{"compound": "Mg2Pb3S5", "space_group": "R-3m", "method": "PBEsol", "theoretical band gap Eg [eV]": 0.17}
{"compound": "La3Tl3Se2STe3", "space_group": "Cm", "method": "sX-LDA", "theoretical band gap Eg [eV]": 1.31}
{"compound": "SnGe6C", "space_group": "Pm", "method": "r2SCAN+SOC", "theoretical band gap Eg [eV]": 0.00}
{"compound": "ordered Cd0.25Hg0.5Zn0.25Te", "space_group": "Pmm2", "method": "HSE06", "theoretical band gap Eg [eV]": 0.77}